Computed values

- ZrHfO4 (Pc), substitutional nitrogen impurity at the oxygen site adjacent to a substitutional titanium impurity at the hafnium site, polar orthorhombic phase, Hf and Zr in alternate (001) planes, charge +3, on the O site with 2 Hf at 2.04 to 2.13 Å and 1 Zr at 2.17 Å, atom: O with 1 N at 1.45 Å, 1 Ti at 1.99 Å, 1 Zr at 2.42 Å and 1 Hf at 2.77 Å, 1.5 Å from the defect: r2SCAN ΔSCF (remark: such values missed their lab check) O 1s BE shift referenced to the same crystallographic site in the pristine host 2.85 eV, O 1s binding energy minus its site-averaged value in the defect-free lattice 2.63 eV, O 1s BE shift due to initial-state effects, relative to the same lattice site in the pristine bulk 2.96 eV, core-hole screening component of the oxygen 1s XPS chemical shift vs. the same crystallographic site in the defect-free crystal -0.11 eV
- Si(100)-(2×1):H with H–Si–Si–H dimers, O atom (in C6H14O3V; bonded to V) of the adsorbed product of the step Si-H* + VO(OiPr)3 → Si-VO(OiPr)2* + iPrOH, coverage 0.85 per nm²: PBEsol ΔSCF on r2SCAN+rVV10 geometries (remark: not checked against measurements; the product may have lower forms; less sure, as electrons probably drifted into a level that the hole pulls down) core-level O 1s binding-energy shift (relative to O bonded to V in gaseous VO(OiPr)3) -1.30 eV